Simulation summary

Compound	Space group	Theory	Remark	Result
Cd2OS	I-42d	r2SCAN	-	wavenumber of the most intense infrared band 245 1/cm; absolute infrared intensity of the most intense band 689 km/mol; summed IR intensity ΣI_IR 1909 km/mol; highest infrared-active longitudinal optical mode frequency 447 1/cm
Ta2V3Si	P63/mmc	r2SCAN	-	electron–phonon coupling constant λ 0.85; share of the total EPC constant due to the three lowest-frequency phonon branches 19 %; superconducting transition temperature 9.1 K; anisotropic superconducting transition temperature 9.4 K; Tc (McMillan) 9.6 K; Allen–Dynes T_c 10 K
Rh2MoO6	P42/mnm	r2SCAN	-	shortest Mo–O distance 1.91 Å; shortest Rh–O distance 1.98 Å
Ba3Fe2Ge4O14	C2	r²SCAN+U and HSE06	signs depend on the cell's orientation	piezoelectric strain tensor component d34 3.8 pC/N; piezoelectric strain tensor component d36 16.2 pC/N